Within PBEsol, the (0001) surface of VCo3 in P63/mmc (12.0 Å film) (remark: doubtful) is found to have an electronic density of states near the Fermi level (within about 0.2 eV) of 1.000 states/eV per atom, a near-E_F spin polarization of -29.45 % and a max. atomic spin moment m_s of 1.186 μB.
In2Pt in I4/mcm was studied in HSE06, where its electronic density of states near the Fermi level (within about 0.2 eV) equals 0.333 states/eV per atom.
GeMn2(10-10) in P63/mmc (7.1 Å film) was studied in PBEsol, where its electronic density of states near the Fermi level (within about 0.2 eV) equals 0.910 states/eV per atom, its near-E_F spin polarization equals -16.03 % and its max. atomic spin moment m_s equals 3.555 μB.
Cu8Se(100) in I4/mmm (7.8 Å film) was studied in PBEsol (remark: doubtful), where its electronic density of states near the Fermi level (within about 0.2 eV) equals 0.298 states/eV per atom.
Within PBEsol, RhTi7 in Immm is found to have an electronic density of states near the Fermi level (within about 0.2 eV) of 1.400 states/eV per atom.
Ag3Cu in P4/nmm was studied in r2SCAN, where its electronic density of states near the Fermi level (within about 0.2 eV) equals 0.275 states/eV per atom.
Within BEEF-vdW, a (010) thin film of AgBa (about 10 Å thick) is found to have an electronic density of states near the Fermi level (within about 0.2 eV) of 0.718 states/eV per atom.
HgMnTe2 in R-3m was studied in LDA, where its electronic density of states near the Fermi level (within about 0.2 eV) equals 0.375 states/eV per atom, its mean Fermi velocity ⟨v_F⟩ equals 6.165 10⁵ m/s, its near-E_F spin polarization equals 34.31 % and its max. atomic spin moment m_s equals 3.629 μB.
Within HSE06, the (0001) surface of Pt2Ga2Al in P-3m1 (10.3 Å film) is found to have an electronic density of states near the Fermi level (within about 0.2 eV) of 0.149 states/eV per atom.
La2RhSn4(110) in Amm2 (6.5 Å film) was studied in optB88-vdW, where its electronic density of states near the Fermi level (within about 0.2 eV) equals 0.466 states/eV per atom.
Within r2SCAN, SrRuGe3 in I4mm is found to have an electronic density of states near the Fermi level (within about 0.2 eV) of 0.537 states/eV per atom.
CaPt2(10-10) in P63/mmc (13.9 Å film) was studied in HSE06, where its electronic density of states near the Fermi level (within about 0.2 eV) equals 0.481 states/eV per atom.
Within HISS, CoRh in P-3m1 is found to have an electronic density of states near the Fermi level (within about 0.2 eV) of 0.310 states/eV per atom, a near-E_F spin polarization of -40.68 % and a max. atomic spin moment m_s of 2.279 μB.
Within HSE06, AsCo2LaN in Cmcm is found to have an electronic density of states near the Fermi level (within about 0.2 eV) of 0.295 states/eV per atom, a near-E_F spin polarization of -33.89 % and a max. atomic spin moment m_s of 1.970 μB.
Within HSE06, Al2Ga2Rh3(0001) in R-3m (20.2 Å film) is found to have an electronic density of states near the Fermi level (within about 0.2 eV) of 0.390 states/eV per atom.
Within HSE06, the (001) surface of ZrIn2 in I41/amd (13.6 Å film) is found to have an electronic density of states near the Fermi level (within about 0.2 eV) of 0.302 states/eV per atom.
The (010) surface of Ti5Ge in Cmmm (6.4 Å film) was studied in PBEsol, where its electronic density of states near the Fermi level (within about 0.2 eV) equals 1.996 states/eV per atom.
Ba3Mg2(101) in P4/mmm (16.8 Å film) was studied in PBEsol, where its electronic density of states near the Fermi level (within about 0.2 eV) equals 1.230 states/eV per atom.
AgPd4(010) in Immm (7.8 Å film) was studied in PBEsol, where its electronic density of states near the Fermi level (within about 0.2 eV) equals 1.733 states/eV per atom.
A (11-20) thin film of CuFeSb (about 8 Å thick, with Ag for the outermost Cu) was studied in HSE06, where its electronic density of states near the Fermi level (within about 0.2 eV) equals 0.256 states/eV per atom, its near-E_F spin polarization equals 25.70 % and its max. atomic spin moment m_s equals 3.138 μB.
Within r2SCAN, Ti2PdCu2 in P4/nmm is found to have an electronic density of states near the Fermi level (within about 0.2 eV) of 0.454 states/eV per atom.
Ca2Ga2Sr(100) in I4/mmm (12.1 Å film) was studied in PBEsol, where its electronic density of states near the Fermi level (within about 0.2 eV) equals 0.959 states/eV per atom.
Co2ZnGe in P4/mmm was studied in r²SCAN+SOC, where its electronic density of states near the Fermi level (within about 0.2 eV) equals 0.567 states/eV per atom.
Within TM, IrRuSc2(110) in Fm-3m (9.0 Å film) is found to have an electronic density of states near the Fermi level (within about 0.2 eV) of 0.835 states/eV per atom.